{"formula": "the gas-phase protolysis Ta((CH3)3CN)(N(CH3)2)3 + (CH3)2NNH2 → Ta(CH3N(CH3)NH)((CH3)3CN)(N(CH3)2)2 + HN(CH3)2", "xc": "r2SCAN-D4//ωB97X-D3(BJ)", "remark": "the same calculation in ωB97M-V missed its lab check on activation energies", "ΔH‡(298 K) relative to separated reactants on the singlet surface [kJ mol⁻¹]": 5.9}
{"formula": "the gas-phase abstraction TaF5 + GeH3 → TaF4 + GeH3F", "xc": "r2SCAN-D4//ωB97X-D3(BJ)", "remark": "the same calculation in ωB97M-V missed its lab check on activation energies; the saddle lies below the separated products; strong spin-orbit coupling is left out", "activation enthalpy at 298 K relative to the separated reactants on the doublet surface [kJ mol⁻¹]": 35.9}
{"formula": "the gas-phase oxidative addition MoBr4 + CH3OH → MoH(CH3O)Br4", "xc": "r2SCAN-D4//ωB97X-D3(BJ)", "remark": "the same calculation in ωB97M-V missed its lab check on activation energies; spin-contaminated", "ΔH‡(298 K) relative to separated reactants on the singlet surface [kJ mol⁻¹]": 151.4}
{"formula": "formation of OsO3(CH3O)(OH) from OsO4 and CH3OH via gas-phase addition", "xc": "ωB97M-V//ωB97X-D3(BJ)", "remark": "not checked against measurements", "ΔH‡(298 K) relative to separated reactants on the singlet surface [kJ mol⁻¹]": 99.3}
{"formula": "gas-phase protolysis RuCp2 + CH3CH2OH → Ru(CH3CH2O)Cp + CpH", "xc": "r2SCAN-D4//ωB97X-D3(BJ)", "remark": "the same calculation in ωB97M-V missed its lab check on activation energies; the saddle lies below the separated products", "ΔH‡(298 K) relative to separated reactants on the singlet surface [kJ mol⁻¹]": 164.2}
{"formula": "the gas-phase protolysis ZrCl4 + CH3CH(CH3)OH → Zr(CH3CH(CH3)O)Cl3 + HCl", "xc": "ωB97M-V//ωB97X-D3(BJ)", "remark": "this method missed its lab check on activation energies", "ΔH‡(298 K) relative to separated reactants on the singlet surface [kJ mol⁻¹]": -8.5}
{"formula": "gas-phase reaction CoCp(CO)2 + Si(OH)(OSiH3)3 → Co(OH)(CO)2 + Si(OSiH3)3(cyclo[CHCHCHCHCH])", "case": "second reactant: a molecular model of a lone silanol; surface modeled: silica", "xc": "PW6B95-D3(BJ)//ωB97X-D3(BJ)", "remark": "not checked against measurements; another of the model's groups binds in the highest saddle, which may lie too low", "ΔH‡(298 K) relative to separated reactants on the singlet surface [kJ mol⁻¹]": 243.8}
{"formula": "gas-phase abstraction Mo((CH3)3CN)2Cl2 + SiCl3 → Mo((CH3)3CN)2Cl + SiCl4", "xc": "PBE0-D3(BJ)//ωB97X-D3(BJ)", "remark": "the same calculation in ωB97M-V missed its lab check on activation energies", "activation enthalpy at 298 K relative to the separated reactants on the doublet surface [kJ mol⁻¹]": -7.1}